[ωB97X-D3(BJ)] post-reaction complex of the ligand exchange SnH2Cl2 + AlH3 → SnH3Cl + AlH2Cl in the gas phase, in the singlet electronic state: ΔS(298 K, 1 bar) relative to separated reactants = -133.3 J/(mol K), r(Cl–Al) for the extra bond linking the two reactants = 2.40 Å, Cl-Al Mayer bond order (extra bond between the reactants) = 0.47, sum of Hirshfeld atomic charges Σq over the fragment from reactant 1 = 0.06 e